Computed values

| Compound | Symmetry | Case | Method | Remark | ΔE_H* − ΔE_CO* from RPBE [eV] |
|---|---|---|---|---|---|
| fluorite-type nickel disilicide | - | slab: large | RPBE | +1.01 eV on another face | -0.17 |
| In₃₂PtSb₃₁ | Cm, #8 | - | RPBE | +1.24 eV and +1.46 eV on other faces | 1.48 |
| La₂Zn₁₇ | R3̄m, #166 | slab: large | RPBE | +0.57 eV on another face | 0.32 |